Q: What does DFT (r2SCAN) give for a Sn substitutional on Al (Sn_Al) (12-fold site) in G-phase Ti6Ni7Al16 (on 1 of 16 sublattice sites)?
A: The unit-cell parameter a is 11.81 Å, the average of the 12 shortest interatomic distances from the doping site is 2.754 Å and the per-atom volume change ΔV/V0 is 1.867 %.

Task: estimate the DFT (r2SCAN) result for a Cl substitutional on S (Cl_S) in rhombohedral Ti2S3 (#148) (on 1 of 18 sublattice sites).
Answer: density of electronic states g(E) within roughly 0.4 eV on either side of the Fermi level 0.615 states/eV per atom

Task: estimate the MACE-MPA-0 (machine-learned potential) result for Y substituting for In in InS (Pnnm) (1 in 16).
Answer: substitution energy -2.24 eV

Q: What does DFT (PBEsol) give for a Hf substitutional on Zr (Hf_Zr) in tetragonal ZrMnFeP2 (#119) (on 1 of 5 sublattice sites)?
A: The density of electronic states g(E) within roughly 0.4 eV on either side of the Fermi level is 0.648 states/eV per atom.

Task: estimate the r2SCANh result for a neutral Te vacancy (next to 3 Au, 2 Ba and 1 La) in BaLaAuTe3 (P21/m) (24-atom cell).
Answer: calculated maximum bandgap in the neighbourhood of the Fermi energy 1.361 eV and calculated energy gap between occupied and unoccupied states 1.361 eV

Task: estimate the hybrid DFT (HSE06) result for orthorhombic YTaIr2Sb2 (#31).
Answer: calculated bandgap 1.46 eV

Task: estimate the HISS result for cubic IrPTe(001) surface (#198) (thickness t = 6.0 Å).
Answer: E_vac − E_CBM 4.34 eV

Q: What does TM give for a Pb substitutional on Cu (Pb_Cu) in chalcopyrite CuBS2 (on 1 of 8 sublattice sites) (remark: doubtful: it includes the strain energy of another functional's geometry)?
A: The substitution energy is 4.06 eV.

Task: estimate the DFT (PBEsol) result for rhombohedral Ru2PtNiAl4(11-20) surface (#166) (thickness t = 4.2 Å).
Answer: density of electronic states g(E) within roughly 0.2 eV on either side of the Fermi level 0.741 states/eV per atom

Q: What does r2SCAN-L give for Hf2TiSnS6Se2 (Cm)?
A: The density of electronic states g(E) within roughly 0.4 eV on either side of the Fermi level is 0.162 states/eV per atom.

Task: estimate the DFT (PBEsol) result for RhGaO4 (I41md).
Answer: density of electronic states g(E) within roughly 0.4 eV on either side of the Fermi level 0.532 states/eV per atom, G_Hill 86.01 GPa, VRH Young's modulus 229.1 GPa, second-order elastic constant C11 427.1 GPa, second-order elastic constant C12 61.90 GPa and second-order elastic constant C13 160.9 GPa

Q: What does r2SCAN-L give for a P substitutional on As (P_As) in monoclinic InAsS (#11) (on 1 of 8 sublattice sites) (remark: doubtful: it includes the strain energy of another functional's geometry)?
A: The substitution energy is 0.20 eV.